Calculated properties

trigonal MoTi$_3$Si$_2$ (P-3m1), on the lattice of Ti3MoAl2 by LDA => density of states within about 0.2 eV of the Fermi level 0.832 states/eV per atom
rhombohedral MgBaS$_2$O$_8$ (R-3), +2.4% biaxial strain in the (10-10) plane, other dimensions held by r2SCAN+D3(BJ)-ATM => calculated band gap 6.71 eV
rhombohedral V$_2$O$_3$, -3.6% biaxial strain in the (10-10) plane, other dimensions held by r2SCAN => magnetic moment 0.80 μB/atom
TiPtSi (P63mc) by r2SCAN+rVV10 (remark: doubtful: it includes the strain energy of another functional's geometry) => energy relative to the Pnma structure 78.57 meV/atom
monoclinic ZnGe$_4$O$_9$ (C2) by PBEsol (remark: without LO-TO splitting) => highest zone-center phonon 898 cm-1
orthorhombic TaTi$_2$Mg (Cmmm) by PBEsol => calculated band gap 0.00 eV
TiCrNiAl (F-43m), -2.4% uniaxial strain along [001] by PBEsol => density of states within about 0.2 eV of the Fermi level 1.421 states/eV per atom, mean Fermi velocity 1.241 10⁵ m/s, spin polarisation near the Fermi level -75.86 %, largest spin moment on one atom 1.046 μB, energy relative to the unstrained cell 1.990 meV/atom, uniaxial stress, positive in tension -2.651 GPa
K2CuCl (Cmcm) by HSE06 => volume 33.7 Å³/atom